Simulation summary

Q: What does r2SCAN+rVV10 give for C11H9F2NO2 (No. 2)?
A: The average electron effective mass is 14.00 mₑ.

Task: estimate the r2SCAN result for lanthanum diphosphide (LaP2) (No. 14).
Answer: ΔHf -1.3 eV atom⁻¹

Task: estimate the r2SCAN+rVV10 result for La2GeP (No. 63).
Answer: unscreened free-electron (Drude) plasma energy 2.26 eV, minimum unscreened plasma energy over polarizations 1.72 eV, position of the lowest plasmon resonance 13.13 eV, solar absorptance at zero transmittance 60 %, luminous transmittance T_lum for a 10 nm thin film 37 % and spectral width of the hyperbolic regime 0.00 eV

Task: estimate the r2SCAN + SOC result for ScSiTe3 (No. 162).
Answer: VB split-off energy 0.80 eV, spin splitting of the valence band 0.00 meV, spin-splitting coefficient αVB 0.00 eV Å, spin-orbit-induced spin splitting in the conduction band 0.00 meV and k-linear conduction-band spin-splitting coefficient 0.00 eV Å

Task: estimate the r2SCAN result for CaMgInSn (No. 47).
Answer: ε2 at 3 eV excluding the intraband (Drude) term 8.8 and ε2 at 5 eV excluding the intraband (Drude) term 5.6

Q: What does r2SCAN+rVV10 give for K4Ag3Cl10 (No. 139)?
A: The unscreened free-electron (Drude) plasma energy is 2.51 eV, the minimum unscreened plasma energy over polarizations is 0.30 eV, the position of the lowest plasmon resonance is 2.12 eV, the transparency bandwidth above the plasmon resonance is 3.56 eV, the LSPR quality factor −ε′/ε″ (λ = 633 nm) is 0.36 and the solar absorptance at zero transmittance is 57 %.

Task: estimate the r2SCAN+rVV10 result for La6SiAs2S3 (No. 12).
Answer: elastic stiffness C44 73.8 GPa, elastic stiffness C55 35.4 GPa, elastic stiffness C66 33.0 GPa, elastic stiffness C15 20.3 GPa, elastic stiffness C25 -9.3 GPa and elastic stiffness C35 -6.1 GPa

Task: estimate the r2SCAN result for In5GaSn2 (Pbam).
Answer: dNN(Ga–Sn) 3.04 Å, dNN(In–Ga) 3.05 Å, dNN(In–In) 3.29 Å and dNN(In–Sn) 3.32 Å